rev-vdW-DF2 gives InAlNBr (#160) (using the NaAlNBr cell parameters) a DOS within ~0.2 eV of EF of 0.322 states/eV per atom and a Fermi velocity averaged over the Fermi surface of 3.717 10⁵ m/s.

PBEsol gives CdZn3S3Se (#156) a B0 of 70 GPa.

r2SCAN predicts that LaYAlGaO6 (#146) (ε_biax = +1.5% in the (0001) plane) has a hole effective mass mh* harmonically averaged over directions of 1.161 m_0.

PBE predicts that ZnCr2O4 (#141) has a net magnetic moment μ of 0.00 μB per atom.